{"formula": "Ca2MgAg4In3", "sg": "P-4m2", "xc": "PET-MAD-S 1.6 (machine-learned potential)", "heat of formation [eV per atom]": -0.3}